First-principles data

an O vacancy near the interface of HfO2/SiO2 on Si(110), 0.9 Å into the amorphous HfO2 from interface 2, the first interface of SiO2 with HfO2, total charge +1, reaction: H in the O vacancy → the vacancy + H on a nearby anion / HISS + transition-state theory with a kT/h prefactor (remark: one path at one site in one model; not checked against measurements) / lg(k_f/s⁻¹), ZPE-corrected, at 125 °C -29.3 / lg(k_f/s⁻¹), ZPE-corrected, at 400 °C -11.8
O dangling bond (backed by one Si) near the interface of SiO2 on Si(110), 5.7 Å into the amorphous SiO2 from interface 1, total charge 0, reaction: O-H + H′2 → O-H′ + HH′ / HISS + transition-state theory with a kT/h prefactor (remark: one path at one site in one model; the same calculation in HSE06 missed its lab check) / lg(k_f/s⁻¹), ZPE-corrected, at 125 °C -24.5 / lg(k_f/s⁻¹), ZPE-corrected, at 400 °C -9.0 / common logarithm of the zero-point-corrected back-reaction rate in s⁻¹ at 125 °C -24.5 / common logarithm of the zero-point-corrected back-reaction rate in s⁻¹ at 400 °C -9.0
dangling bond on a Si atom bonded to three O atoms, near the interface of nitrided SiO2 on Si0.75Ge0.25(110) strained to Si, 6.1 Å into the amorphous SiO2 from interface 1, total charge 0, reaction: Si• + HF → Si-F + H / r2SCAN+rVV10 + transition-state theory with a kT/h prefactor (remark: one path at one site in one model; the released atom ends up bonded, not free; the reactants have a lower arrangement; not checked against measurements) / lg(k_f/s⁻¹), ZPE-corrected, at 125 °C 4.2 / lg(k_f/s⁻¹), ZPE-corrected, at 400 °C 8.0